Bi2SbAsSe3Te3, freestanding sheet, under an in-plane biaxial strain of +2% by r2SCAN+SOC (remark: doubtful) -> harmonic average of the effective mass of holes over crystal directions 0.558 m₀